DFT results

When orthorhombic Co$_2$MoSi$_3$Ti$_3$ (Amm2) is calculated with PBEsol+SOC, the D(E) averaged from about 0.2 eV below to about 0.2 eV above E$_F$ is 0.581 states/eV per atom. We ran r²SCAN+rVV10 on the orthorhombic CrLaS$_3$ (0 0 1) surface (Pnma) (6.5 Å film) and found that its largest local spin magnetic moment μ$_{spin}$ is 2.945 Bohr magnetons. When the (100) surface of Au3In4Sn2 (I-4m2) (9.3 Å film) is calculated with r2SCAN meta-GGA, the D(E) averaged from about 0.2 eV below to about 0.2 eV above E$_F$ is 0.384 states/eV per atom. When a (0001) slab of Ga$_2$Mn$_2$Si (about 10 Å thick (on the ordered crystal's own axes), with Pb for the outermost Ga) is calculated with r2SCAN meta-GGA, the net magnetic moment μ is 1.20 Bohr magnetons per atom.